First-principles data

CaCoMnGe2 (space group I-4m2, no. 119), neutral germanium-on-manganese antisite, 25 atoms per supercell / DFT-LDA / density of states within about 0.4 eV of the Fermi level: 0.703 states/eV per atom / spin polarisation near the Fermi level: -3.42 % / net spin moment of the cell: 11 μB / largest spin moment on one atom: 3.160 μB